First-principles data

RuCp2 adsorbed on fluorinated anatase TiO2(001), with 4.7 terminal F per nm² (coverage 0.78 per nm², intact) was studied in r2SCAN+rVV10 (remark: the real surface's reconstruction is left out), where its shortest interfacial C-Ti bond, adsorbate C to substrate Ti equals 2.53 angstrom, its maximum adsorption-induced C–C bond length change equals 0.032 angstrom and its largest adsorption-induced change in Ru-C bond length equals -0.028 angstrom.